First-principles data

| Formula | Symmetry | System | Method | Result |
|---|---|---|---|---|
| hexagonal MnWC₂ | P6₃/mmc | - | DFT-LDA | elastic tensor component C33 905.1 GPa; elastic tensor component C44 311.8 GPa; ν (Hill average) 0.208; polycrystalline P-wave velocity 8.037 km s⁻¹; vt (polycrystal) 4.881 km s⁻¹; Debye temperature from elastic wave velocities 772.4 K |
| trigonal BaIrRhO₆ | P312 | at 8 gigapascals | PBEsol+DMFT | largest paramagnetic-state d-shell local moment at long times 0.047 μB; largest instantaneous d-shell moment m_inst 1.279 μB; mass enhancement factor 1.012 |
| tetragonal FeCo₉Zn₂ | P4/mmm | - | GGA-PBEsol | formation energy per atom 0.05 eV atom⁻¹ |
| AgVF6 | R-3 | - | GGA-PBEsol | polycrystalline shear modulus in the Voigt-Reuss-Hill approximation 7.95 GPa; VRH Young's modulus 19.71 GPa; elastic tensor component C11 21.56 GPa; elastic tensor component C12 2.07 GPa; elastic tensor component C13 11.50 GPa |